Simulation summary

r²SCAN predicts that a Cr interstitial (Cr_i) in tetragonal GeSi3 (P-4m2) (an ordered alloy) has a Cr–Si nearest-neighbour bond length for charge 0 of 2.47 Å.